Computed values

[DFT-r2SCAN] pyrite-type FeTe2 (space group Pa-3), (001) surface, 12.4 Å film: valence band maximum below the vacuum level = 4.92 eV